First-principles data

A surface Cu atom (bonded to 9 Cu, and to Sb of the adsorbate; level with the adsorbate-free surface's top heavy atom; one of 2 alike) beside intact adsorbed Sb(NMe2)3 on bare Cu(111) (coverage 1.14 per nm²) was studied in r2SCAN+rVV10, where its minimum bond distance r_min(Cu–Cu) equals 2.47 Å, its longest Cu–Cu bond length equals 2.62 Å and its Cu–Sb bond length to the adsorbate equals 2.63 Å.